Task: estimate the PBEsol result for dilead trioxide (Pb₂O₃) (space group P2₁/c).
Answer: enthalpy of formation -1.10 eV per atom
In the lab, it shows a formation enthalpy of -491.7 kJ/mol (298 K).